Sr2Co(SeO3)3 (space group P-1) by r²SCAN+U -> vibrational free energy (50 K) 61 meV/atom, vibrational free energy (100 K) 58 meV/atom, vibrational free energy (200 K) 45 meV/atom, vibrational free energy (298 K) 24 meV/atom, vibrational free energy (600 K) -77 meV/atom, vibrational free energy (1000 K) -267 meV/atom
Nb$_{2}$RuPtSn$_{2}$ (space group I$\bar{4}$2d) by r2SCAN (remark: signs depend on the cell's orientation) -> piezoelectric stress coefficient (e14) 1.03 C/m², piezoelectric stress coefficient (e36) 1.16 C/m²
Ba2CoGe2O7 (space group P-421m) by r²SCAN+U and HSE06 -> elastic constant (C11) 126 GPa, elastic constant (C12) 69.6 GPa, elastic constant (C13) 57.8 GPa, elastic constant (C33) 124 GPa, elastic constant (C44) 34.0 GPa, elastic constant (C66) 38.2 GPa
LiAlP$_{2}$S$_{6}$ (space group C2/c) by r²SCAN+rVV10 -> energy above hull 7 meV/atom, cohesive energy 3.86 eV/atom, density 2.34 g/cm³
rhombohedral perovskite LaCuO$_{3}$ by r2SCAN -> thermal pressure at 300 K (a) 4.2 MPa/K, thermal pressure at 300 K (b) 4.2 MPa/K, thermal pressure at 300 K (c) 6.9 MPa/K
CaBi$_{2}$SnO$_{8}$ (space group Cmmm) by r2SCAN (remark: may be too low, without LO-TO splitting) -> highest phonon frequency 719 cm-1
YAB (YAl$_{3}$(BO$_{3}$)$_{4}$), 300 K by r2SCAN -> frequency below which heat is carried (50%) 110 cm-1, frequency below which heat is carried (90%) 295 cm-1
Bi$_{2}$Te$_{3}$ (space group C2/m) by r²SCAN with spin–orbit coupling (remark: The undoped crystal's own electrons and holes change the coefficient by 10 μV/K or more up to 10¹⁹ per cm³ at 300 K, up to 10²⁰ at 600 K and up to 10²⁰ at 900 K, and the second set's often at heavier doping and lower temperature too. Those values, of which some even have their sign reversed, hang on the gap, and on giving electrons and holes the same relaxation time. r2SCAN usually makes a gap too narrow. HSE06 gives these bands a gap of 0.13 eV) -> undoped carriers of each sign (300 K) 3.4e+18 per cm³, undoped carriers of each sign (600 K) 2.2e+19 per cm³, undoped carriers of each sign (900 K) 6.1e+19 per cm³
InAl$_{2}$Sb$_{3}$ (space group Cc), 300 K by r²SCAN+rVV10 -> frequency below which heat is carried in 100 nm grains (50%) 56 cm-1, frequency below which heat is carried in 100 nm grains (90%) 114 cm-1
Ca$_{2}$Ga$_{2}$O$_{2}$Se$_{3}$ (space group P$\bar{3}$m1), 300 K by r²SCAN+rVV10 -> cubic forces at classical thermal displacements percent of harmonic 19, four phonon percent of heat carrying phonons scattering 6, tunnelling percent of conductivity 2
YScSe$_{3}$ (space group R3), 300 K by r²SCAN+rVV10 -> lattice thermal conductivity within one 100 nm grain (a) 2.1 W/(m K), lattice thermal conductivity within one 100 nm grain (b) 2.1 W/(m K), lattice thermal conductivity within one 100 nm grain (c) 1.7 W/(m K)
Cs3CdH5 (space group I4/mcm), holes by r²SCAN with spin–orbit coupling -> highest power factor over relaxation time (300 K) 3.7 ×10¹⁰ W/(m K² s), highest power factor over relaxation time (600 K) 9.9 ×10¹⁰ W/(m K² s), highest power factor over relaxation time (900 K) 15 ×10¹⁰ W/(m K² s)
CuNiF6 (space group R-3), at 600 K by r²SCAN+U -> lattice thermal conductivity 5.6 W/(m K), isotopically pure lattice thermal conductivity 5.6 W/(m K), lattice thermal conductivity in 100 nm grains 4.8 W/(m K), lattice thermal diffusivity 1.6 mm²/s, isochoric heat capacity 3.50 MJ/(m³ K), heat capacity weighted anharmonic linewidth percent of frequency 4.4
HgGeTe (space group P3m1), p-type conduction by HSE06 with spin–orbit coupling -> Seebeck coefficient at 600 K (doping 1e+18 per cm³) -10 μV/K, Seebeck coefficient at 600 K (doping 1e+19 per cm³) -10 μV/K, Seebeck coefficient at 600 K (doping 1e+20 per cm³) -10 μV/K, Seebeck coefficient at 600 K (doping 1e+21 per cm³) -9 μV/K
Cu2CdSiSe4 (space group Pmn21) by r²SCAN with spin–orbit coupling (remark: The undoped crystal's own electrons and holes change the coefficient by 10 μV/K or more up to 10¹⁸ per cm³ at 900 K, and the second set's often at heavier doping and lower temperature too. Those values hang on the gap, and on giving electrons and holes the same relaxation time. r2SCAN usually makes a gap too narrow. HSE06 gives these bands a gap of 1.53 eV) -> undoped conductivity over relaxation time (a, 600 K) 0.0024 ×10¹⁸ per Ω m s, undoped conductivity over relaxation time (a, 900 K) 0.059 ×10¹⁸ per Ω m s, undoped conductivity over relaxation time (b, 600 K) 0.0018 ×10¹⁸ per Ω m s, undoped conductivity over relaxation time (b, 900 K) 0.045 ×10¹⁸ per Ω m s, undoped conductivity over relaxation time (c, 600 K) 0.0021 ×10¹⁸ per Ω m s, undoped conductivity over relaxation time (c, 900 K) 0.053 ×10¹⁸ per Ω m s
AgCu$_{2}$PSe$_{4}$ (space group I$\bar{4}$2m), CB electrons by r²SCAN with spin–orbit coupling (remark: The undoped crystal's own electrons and holes change the coefficient by 10 μV/K or more up to 10¹⁹ per cm³ at 900 K, and the second set's often at heavier doping and lower temperature too. Those values hang on the gap, and on giving electrons and holes the same relaxation time. r2SCAN usually makes a gap too narrow. HSE06 gives these bands a gap of 1.22 eV) -> Seebeck coefficient at 600 K (doping 1e+18 per cm³) -324 μV/K, Seebeck coefficient at 600 K (doping 1e+19 per cm³) -174 μV/K, Seebeck coefficient at 600 K (doping 1e+20 per cm³) -124 μV/K, Seebeck coefficient at 600 K (doping 1e+21 per cm³) -75 μV/K
Zr$_{2}$FeNiSb$_{2}$ (space group I$\bar{4}$2d), 300 K by r2SCAN -> cubic forces at classical thermal displacements percent of harmonic 12, four phonon percent of heat carrying phonons scattering 4, tunnelling percent of conductivity 3
BiI$_{2}$Br (space group C2/m), 300 K by r²SCAN+rVV10 -> lattice thermal conductivity within one 100 nm grain (a) 0.53 W/(m K), lattice thermal conductivity within one 100 nm grain (b) 0.46 W/(m K), lattice thermal conductivity within one 100 nm grain (c) 0.31 W/(m K)
laurionite-type Ba(OH)Cl, CB electrons by r²SCAN with spin–orbit coupling -> Seebeck coefficient at 900 K (doping 1e+18 per cm³) -578 μV/K, Seebeck coefficient at 900 K (doping 1e+19 per cm³) -381 μV/K, Seebeck coefficient at 900 K (doping 1e+20 per cm³) -198 μV/K, Seebeck coefficient at 900 K (doping 1e+21 per cm³) -107 μV/K
α-Cu$_{3}$V$_{2}$O$_{8}$, 600 K by r2SCAN -> median free path (heat carriers) 3.5 nm, median speed (heat carriers) 2.3 km/s, median lifetime (heat carriers) 1.5 ps
BaAu$_{2}$(SO$_{4}$)$_{4}$ (space group C2/m), p-type conduction by HSE06 with spin–orbit coupling (remark: The holes are so heavy that they may hop rather than move in bands, which the calculation assumes) -> Seebeck coefficient at 900 K (doping 1e+18 per cm³) 796 μV/K, Seebeck coefficient at 900 K (doping 1e+19 per cm³) 598 μV/K, Seebeck coefficient at 900 K (doping 1e+20 per cm³) 399 μV/K, Seebeck coefficient at 900 K (doping 1e+21 per cm³) 195 μV/K
SrMg$_{2}$Au (space group Cmcm) by PBEsol with spin–orbit coupling -> plasma energy 3.7 eV, root mean square Fermi speed 0.48 ×10⁶ m/s, states of both spins at Fermi level 0.57 per eV per atom, electron phonon coupling lambda 0.29, transport electron phonon coupling 0.29, phonon energy below which half of the transport coupling lies 12 meV
LuCuS$_{2}$ (space group P3m1), CB electrons by HSE06 with spin–orbit coupling -> Seebeck coefficient at 600 K (doping 1e+18 per cm³) -714 μV/K, Seebeck coefficient at 600 K (doping 1e+19 per cm³) -516 μV/K, Seebeck coefficient at 600 K (doping 1e+20 per cm³) -321 μV/K, Seebeck coefficient at 600 K (doping 1e+21 per cm³) -142 μV/K
Sr$_{4}$Hf$_{3}$SnO$_{12}$ (space group P$\bar{1}$), 600 K by r2SCAN -> lattice thermal conductivity within one 100 nm grain (a) 2.1 W/(m K), lattice thermal conductivity within one 100 nm grain (b) 2.1 W/(m K), lattice thermal conductivity within one 100 nm grain (c) 2.1 W/(m K)
YAgTeSe (space group P2$_{1}$) by r²SCAN+rVV10 and r²SCAN -> electron Frohlich coupling 1.07, electron polaron binding 26 meV, electron polaron mass 0.77 m_e, hole Frohlich coupling 0.844, hole polaron binding 20 meV, hole polaron mass 0.47 m_e
La$_{2}$TiVO$_{6}$ (space group P2$_{1}$/c) by r²SCAN+U -> formation energy -3.46 eV per atom
Sr$_{2}$TbRuO$_{6}$ (space group P2$_{1}$/c) by r2SCAN -> rms displacement at 298 K (Sr, a) 0.087 Å, rms displacement at 298 K (Sr, b) 0.089 Å, rms displacement at 298 K (Sr, c) 0.088 Å, rms displacement at 298 K (Tb, a) 0.063 Å, rms displacement at 298 K (Tb, b) 0.062 Å, rms displacement at 298 K (Tb, c) 0.064 Å
V5Si3 (space group I4/mcm), at 300 K by r2SCAN (remark: metallic, and in good metals electrons carry most of the heat; the lattice part leaves out scattering by electrons, so may be too high) -> lattice thermal conductivity (a) 16 W/(m K), lattice thermal conductivity (b) 16 W/(m K), lattice thermal conductivity (c) 16 W/(m K) [experiment: thermal conductivity = 13 W/(m K) (293 K), thermal conductivity = 12.56 W/(m K) (293 K)]
α-Hg$_{2}$MoO$_{4}$ by r²SCAN+rVV10 -> highest phonon frequency 904 cm-1, highest longitudinal phonon frequency at gamma 900 cm-1, mean phonon frequency 305 cm-1, Debye temperature of the mean phonon frequency 586 K, widest phonon gap 96 cm-1, zero point energy 56.8 meV/atom
2H-GaAs by r2SCAN -> rms displacement along one axis at 298 K (Ga) 0.091 Å, rms displacement along one axis at 298 K (As) 0.083 Å
K$_{2}$ZnO$_{2}$ (space group Ibam) by r2SCAN -> strongest infrared line 328 cm-1, strongest infrared line's intensity 635 km/mol, total infrared intensity 1824 km/mol, highest polar longitudinal frequency 485 cm-1
ordered Sc$_{2}$Te$_{2.5}$S$_{0.5}$ (space group C2/m), 300 K by r²SCAN+rVV10 -> median speed (heat carriers along the worst direction) 1.4 km/s, median lifetime (heat carriers along the worst direction) 24 ps